Simulation summary

## fluorinated m-HfO₂(-111) slab with 18.3 F atoms per nm² of surface, surface Hf atom (bonded to 4 F and 4 O; 2.2 Å below the adsorbate-free surface's top heavy atom) beside intact adsorbed H2S, coverage 0.76 per nm²
r2SCAN on r2SCAN+rVV10 geometries results
remark: the surface is metastable, as it has a lower form; a bond of the surface opens
Bader charge on Hf in the ground state: 2.73 e
Bader charge on Hf in the core-hole state, including the charge of the hole: 2.92 e